[MS2] Ca4SeTe3 (P-4m2): directional harmonic mean hole mass ⟨1/mh*⟩⁻¹ = 1.541 m_0
[PBEsol] PbCd2Te3 (P3m1): directional harmonic mean hole mass ⟨1/mh*⟩⁻¹ = 0.507 m_0
[r2SCAN+SOC] Ba2ZrSnO6 (Fm-3m), +3.6% shear strain between [001] and [110] (remark: doubtful): directional harmonic mean hole mass ⟨1/mh*⟩⁻¹ = 1.320 m_0
[r2SCAN] GeC (P3m1), -4.5% biaxial strain in the (0001) plane, other dimensions held: directional harmonic mean hole mass ⟨1/mh*⟩⁻¹ = 0.472 m_0, strain energy = 87.76 meV/atom, average in-plane normal stress (+ tensile, − compressive) = -29.03 GPa
[LDA] In2Al3N5 (#160), +1% biaxial strain parallel to (0001): directional harmonic mean hole mass ⟨1/mh*⟩⁻¹ = 0.536 m_0
[PBE] rhombohedral BiAlO3 (R3c), +5.4% shear strain between [0001] and [1-100] (remark: doubtful): directional harmonic mean hole mass ⟨1/mh*⟩⁻¹ = 1.566 m_0
[r2SCAN] GeSi3O8 (#71): directional harmonic mean hole mass ⟨1/mh*⟩⁻¹ = 1.317 m_0
[rev-vdW-DF2] AlB3N4 (Pmm2) (remark: doubtful): directional harmonic mean hole mass ⟨1/mh*⟩⁻¹ = 1.111 m_0
[PBEsol] PbTiO2Se (#99): directional harmonic mean hole mass ⟨1/mh*⟩⁻¹ = 0.514 m_0
[LDA] Sc2InN3 (#164): directional harmonic mean hole mass ⟨1/mh*⟩⁻¹ = 0.402 m_0
[PBE] ZrTiO4 (#31): directional harmonic mean hole mass ⟨1/mh*⟩⁻¹ = 2.091 m_0
[PBEsol] InGaAlN3 (Cm), +3% biaxial strain in the (001) plane, other dimensions held: directional harmonic mean hole mass ⟨1/mh*⟩⁻¹ = 0.376 m_0, strain energy = 25.19 meV/atom, average in-plane normal stress (+ tensile, − compressive) = 10.40 GPa
[PBE] 51R-SiC (#160), +3% biaxial strain parallel to (0001): directional harmonic mean hole mass ⟨1/mh*⟩⁻¹ = 0.512 m_0, strain energy = 31.68 meV/atom, average in-plane normal stress (+ tensile, − compressive) = 15.25 GPa; vs experimental value: unstrained SiC (4H, P63mc): hole mass 1 m_e (300 K)
[vdW-DF-C09] MgCdZnO3 (#4): directional harmonic mean hole mass ⟨1/mh*⟩⁻¹ = 0.699 m_0
[PBEsol+D3] H2TeO3 (#1), pressurized to 10 GPa: directional harmonic mean hole mass ⟨1/mh*⟩⁻¹ = 1.723 m_0
[optB88-vdW] SrSnBr4 (#129), pressurized to 3 GPa: directional harmonic mean hole mass ⟨1/mh*⟩⁻¹ = 0.900 m_0
[r2SCAN] H4NF (#186) (remark: doubtful): directional harmonic mean hole mass ⟨1/mh*⟩⁻¹ = 7.235 m_0
[PBE] defect chalcopyrite CdGa2Se4: directional harmonic mean hole mass ⟨1/mh*⟩⁻¹ = 0.322 m_0
[GFN1-xTB (tight binding)] GeSi5N8 (#82), +1% biaxial strain parallel to (110) (remark: doubtful): directional harmonic mean hole mass ⟨1/mh*⟩⁻¹ = 2.195 m_0
[LAK] Hg2Zn2S3Se (P3m1): directional harmonic mean hole mass ⟨1/mh*⟩⁻¹ = 0.301 m_0
[PBE] Sr2Ta2O7 (#227): directional harmonic mean hole mass ⟨1/mh*⟩⁻¹ = 1.373 m_0
[r2SCAN] AgAlO2 (#160) (remark: doubtful): directional harmonic mean hole mass ⟨1/mh*⟩⁻¹ = 1.415 m_0
[PBE] BaPbTi2O6 (#25) (remark: doubtful): directional harmonic mean hole mass ⟨1/mh*⟩⁻¹ = 1.461 m_0
[PBEsol] TaVMoO8 (Cm): directional harmonic mean hole mass ⟨1/mh*⟩⁻¹ = 2.239 m_0
[PBE+U] NiBi2SiO6 (#146) (remark: doubtful): directional harmonic mean hole mass ⟨1/mh*⟩⁻¹ = 1.384 m_0
[r2SCAN] Zr3SiO8 (Immm), on the lattice of Sn3SiO8: directional harmonic mean hole mass ⟨1/mh*⟩⁻¹ = 1.666 m_0
[PBEsol] BaAg2O2 (#141), +0.5% biaxial strain parallel to (110) (remark: doubtful: the differences between the cells may be largely numerical noise or rounding): directional harmonic mean hole mass ⟨1/mh*⟩⁻¹ = 0.559 m_0
[PBE+D3] Ga8Te3Se3S2 (#6), +2.25% [100]/[010] shear strain: directional harmonic mean hole mass ⟨1/mh*⟩⁻¹ = 0.223 m_0
[optB88-vdW] smithsonite (ZnCO3) (#167), pressurized to 5 GPa: directional harmonic mean hole mass ⟨1/mh*⟩⁻¹ = 1.675 m_0
[PW91] Y2SnTiO6 (R32): directional harmonic mean hole mass ⟨1/mh*⟩⁻¹ = 2.873 m_0
[WC] CdGeO3 (#167), +2% (0001) biaxial strain, out-of-plane dimension fixed: directional harmonic mean hole mass ⟨1/mh*⟩⁻¹ = 2.043 m_0
[WC] SrMn2O4 (#70), keeping the CaMn2O4 lattice: directional harmonic mean hole mass ⟨1/mh*⟩⁻¹ = 1.821 m_0, maximum spin magnetic moment on a single atom = 3.508 Bohr magnetons